Simulation summary

| Compound | Symmetry | Method | ΔE_f [eV atom⁻¹] |
|---|---|---|---|
| CsRb2InBrCl3 | Pm | r2SCAN+rVV10 | -1.90 |